First-principles data

crystal	case	theory	remark	thermochemical reaction threshold ΔE(0 K) [eV]
gas-phase OH⁺ formation via e⁻ + RuCl(OH) → RuCl + OH⁺ + 2e⁻	-	r2SCAN-D4//ωB97X-D3(BJ)	not checked against measurements	16.96
the gas-phase dissociative electron attachment e⁻ + ZnMe(NCO) → ZnMe + NCO⁻	-	r2SCAN-D4//ωB97X-D3(BJ)	not checked against measurements	1.11
the gas-phase dissociative ionization e⁻ + AlH3(py) → AlH3⁺ + pyridine + 2 e⁻	py: pyridine	ωB97M-V//ωB97X-D3(BJ)	not checked against measurements	11.61
gas-phase dissociative electron attachment e⁻ + InF3(OMe2) → InF2(OMe2) + F⁻	-	ωB97M-V//ωB97X-D3(BJ)	not checked against measurements	1.38